First-principles data

| formula | symmetry | case | theory | result |
|---|---|---|---|---|
| Pt5Cu | C2/m | (110) surface, 10.7 Å film | r²SCAN+SOC | work function 5.19 eV |
| TaCo$_{2}$B$_{4}$(0 0 1) | Immm | thickness t = 6.2 Å | HSE06 | calculated band gap 0.00 eV |